DFT results

[r²SCAN] hexagonal Co2MoWP4 [P-6m2]: optical reflectivity R at 450 nm = 49 %, optical reflectivity R at 550 nm = 44 %, optical reflectivity R at 633 nm = 50 %, optical reflectivity R at 650 nm = 51 %
[r²SCAN] hexagonal AlTi4C2Se [P-6m2]: optical reflectivity R at 450 nm = 43 %, optical reflectivity R at 550 nm = 45 %, optical reflectivity R at 633 nm = 47 %, optical reflectivity R at 650 nm = 47 %
[r²SCAN+rVV10] monoclinic La6SeS5 [C2/m]: optical reflectivity R at 450 nm = 23 %, optical reflectivity R at 550 nm = 23 %, optical reflectivity R at 633 nm = 62 %, optical reflectivity R at 650 nm = 66 %
[r²SCAN] tetragonal Zn2Rh5Hf [I4/mmm]: optical reflectivity R at 450 nm = 59 %, optical reflectivity R at 550 nm = 66 %, optical reflectivity R at 633 nm = 62 %, optical reflectivity R at 650 nm = 62 %
[r²SCAN] monoclinic Sc2YLaSe4 [P2/m]: optical reflectivity R at 450 nm = 10 %, optical reflectivity R at 550 nm = 37 %, optical reflectivity R at 633 nm = 56 %, optical reflectivity R at 650 nm = 60 %
[r²SCAN] tetragonal Co2MgLaGe2 [P4mm]: optical reflectivity R at 450 nm = 42 %, optical reflectivity R at 550 nm = 44 %, optical reflectivity R at 633 nm = 47 %, optical reflectivity R at 650 nm = 47 %
[r²SCAN] monoclinic AuCu2Y2 [C2/m]: optical reflectivity R at 450 nm = 45 %, optical reflectivity R at 550 nm = 58 %, optical reflectivity R at 633 nm = 66 %, optical reflectivity R at 650 nm = 67 %
[r²SCAN] tetragonal Ru5Hf4Sc [P4/mmm]: optical reflectivity R at 450 nm = 44 %, optical reflectivity R at 550 nm = 49 %, optical reflectivity R at 633 nm = 55 %, optical reflectivity R at 650 nm = 56 %
[r²SCAN] TiCu4ZnAl2 [P4/mmm]: optical reflectivity R at 450 nm = 51 %, optical reflectivity R at 550 nm = 54 %, optical reflectivity R at 633 nm = 56 %, optical reflectivity R at 650 nm = 57 %
[r²SCAN] Mo2RuPd [I4/mmm]: optical reflectivity R at 450 nm = 66 %, optical reflectivity R at 550 nm = 67 %, optical reflectivity R at 633 nm = 66 %, optical reflectivity R at 650 nm = 66 %
[r²SCAN] monoclinic Al3Cu7Ca2 [P2/m]: optical reflectivity R at 450 nm = 43 %, optical reflectivity R at 550 nm = 65 %, optical reflectivity R at 633 nm = 75 %, optical reflectivity R at 650 nm = 77 %
[r²SCAN] LaZn11Ge [C2/m]: optical reflectivity R at 450 nm = 72 %, optical reflectivity R at 550 nm = 74 %, optical reflectivity R at 633 nm = 73 %, optical reflectivity R at 650 nm = 73 %
[r²SCAN] tetragonal ZnIr2Si [P4/mmm]: optical reflectivity R at 450 nm = 42 %, optical reflectivity R at 550 nm = 47 %, optical reflectivity R at 633 nm = 46 %, optical reflectivity R at 650 nm = 46 %
[r²SCAN] Ba2Pd4Sn3Ge [P-4m2]: optical reflectivity R at 450 nm = 35 %, optical reflectivity R at 550 nm = 63 %, optical reflectivity R at 633 nm = 67 %, optical reflectivity R at 650 nm = 67 %
[r²SCAN] orthorhombic AlZn2ZrHf [Amm2]: optical reflectivity R at 450 nm = 52 %, optical reflectivity R at 550 nm = 50 %, optical reflectivity R at 633 nm = 54 %, optical reflectivity R at 650 nm = 55 %
[r²SCAN] La6Mg23Sb [Fm-3m]: optical reflectivity R at 450 nm = 61 %, optical reflectivity R at 550 nm = 67 %, optical reflectivity R at 633 nm = 68 %, optical reflectivity R at 650 nm = 67 %
[r²SCAN] tetragonal CuNi3Ca2As4 [P-4m2]: optical reflectivity R at 450 nm = 29 %, optical reflectivity R at 550 nm = 37 %, optical reflectivity R at 633 nm = 56 %, optical reflectivity R at 650 nm = 59 %
[r²SCAN] ScRu3C [Pm-3m]: optical reflectivity R at 450 nm = 57 %, optical reflectivity R at 550 nm = 50 %, optical reflectivity R at 633 nm = 45 %, optical reflectivity R at 650 nm = 45 %
[r²SCAN] cubic Mg2Y6ON [Fm-3m]: optical reflectivity R at 450 nm = 50 %, optical reflectivity R at 550 nm = 51 %, optical reflectivity R at 633 nm = 43 %, optical reflectivity R at 650 nm = 44 %
[r²SCAN] CuGa6 [Cmcm]: optical reflectivity R at 450 nm = 82 %, optical reflectivity R at 550 nm = 84 %, optical reflectivity R at 633 nm = 83 %, optical reflectivity R at 650 nm = 83 %
[r²SCAN] orthorhombic Ga11Sr3 [Immm]: optical reflectivity R at 450 nm = 63 %, optical reflectivity R at 550 nm = 63 %, optical reflectivity R at 633 nm = 62 %, optical reflectivity R at 650 nm = 61 %
[r²SCAN] tetragonal In4Ca9N [I4/m]: optical reflectivity R at 450 nm = 42 %, optical reflectivity R at 550 nm = 43 %, optical reflectivity R at 633 nm = 56 %, optical reflectivity R at 650 nm = 57 %
[r²SCAN] orthorhombic Pd3Ba2As [Pmm2]: optical reflectivity R at 450 nm = 43 %, optical reflectivity R at 550 nm = 45 %, optical reflectivity R at 633 nm = 45 %, optical reflectivity R at 650 nm = 44 %
[r²SCAN] rhombohedral Zr2CSe [R-3m]: optical reflectivity R at 450 nm = 33 %, optical reflectivity R at 550 nm = 35 %, optical reflectivity R at 633 nm = 42 %, optical reflectivity R at 650 nm = 44 %
[r²SCAN] orthorhombic Au9Pd2La3 [Immm]: optical reflectivity R at 450 nm = 46 %, optical reflectivity R at 550 nm = 48 %, optical reflectivity R at 633 nm = 50 %, optical reflectivity R at 650 nm = 50 %
[r²SCAN] MgNi2Zn [I4/mmm]: optical reflectivity R at 450 nm = 39 %, optical reflectivity R at 550 nm = 56 %, optical reflectivity R at 633 nm = 62 %, optical reflectivity R at 650 nm = 63 %
[r²SCAN] orthorhombic Rh5LaAs2 [Immm]: optical reflectivity R at 450 nm = 54 %, optical reflectivity R at 550 nm = 57 %, optical reflectivity R at 633 nm = 57 %, optical reflectivity R at 650 nm = 58 %
[r²SCAN] orthorhombic CuSbS [Pnma]: optical reflectivity R at 450 nm = 44 %, optical reflectivity R at 550 nm = 41 %, optical reflectivity R at 633 nm = 40 %, optical reflectivity R at 650 nm = 40 %
[r²SCAN] orthorhombic ReEr2C2 [Pnma]: optical reflectivity R at 450 nm = 43 %, optical reflectivity R at 550 nm = 42 %, optical reflectivity R at 633 nm = 43 %, optical reflectivity R at 650 nm = 43 %
[r²SCAN] rhombohedral AlZn3La4 [R-3m]: optical reflectivity R at 450 nm = 64 %, optical reflectivity R at 550 nm = 62 %, optical reflectivity R at 633 nm = 59 %, optical reflectivity R at 650 nm = 59 %
[r²SCAN] CaMg2Pd2Ge2 [R-3m]: optical reflectivity R at 450 nm = 36 %, optical reflectivity R at 550 nm = 44 %, optical reflectivity R at 633 nm = 59 %, optical reflectivity R at 650 nm = 61 %
[r²SCAN] rhombohedral Al7Zr6 [R-3m]: optical reflectivity R at 450 nm = 52 %, optical reflectivity R at 550 nm = 58 %, optical reflectivity R at 633 nm = 60 %, optical reflectivity R at 650 nm = 60 %